* NbTaC$_{2}$ in P$\bar{6}$m2, hexagonal: DFT-PBE density of states within about 0.2 eV of the Fermi level 0.798 states/eV per atom, mean Fermi velocity 3.429 10⁵ m/s
* rocksalt nickel(II) oxide, (001) facet, 6.3 Å thick layer: RPBE (remark: not the ground state) density of states within about 0.2 eV of the Fermi level 0.769 states/eV per atom, spin polarisation near the Fermi level -14.22 %, largest spin moment on one atom 1.427 μB
* costibite (cobalt antimony sulfide), (100) facet, 8.9 Å thick layer: DFT-r2SCAN density of states within about 0.2 eV of the Fermi level 0.522 states/eV per atom
* AgF6Si in No. 2, two-dimensional structure, 2L: PBE+D3(BJ) density of states within about 0.2 eV of the Fermi level 0.660 states/eV per atom